DFT results

formula & symmetry & case & method & largest spin moment on one atom [μB] & energy relative to the parallel start [meV per Mn atom] \\
\hline
tetragonal BiMnO4 & I4_1/amd & up-up-down-down magnetic structure & LDA+U & 1.624 & 17.57 \\